diamond-cubic Ge [Fd-3m], (001)-oriented surface, 14.4 Å film with H-terminated surfaces
functional: HSE06 hybrid DFT
theoretical VBM–CBM gap: 1.3 eV